Calculated properties

When monoclinic (P21/c) HfO2 with La on 12.5% of the cation sites and compensating vacancies on 3.12% of the O sites (clamped to the polar phase's (001) plane at +2% biaxial strain, in its own lowest orientation, one quasi-random Hf28La4O62 cell) is calculated with r2SCAN+rVV10, the ECN of La is 6.5, the average length of bonds to La is 2.390 Å, the ECN of Hf is 6.4, the average length of bonds to Hf is 2.123 Å, the ECN of O is 3.2 and the average length of bonds to O is 2.136 Å.